First-principles data

| Compound | Space group | System | Theory | Density of states within about 0.2 eV of the Fermi energy [states/eV per atom] |
|---|---|---|---|---|
| Zr₃Pd₄In₂ | P3̄m1 | at a pressure of 6 GPa | r²SCAN+SOC | 0.483 |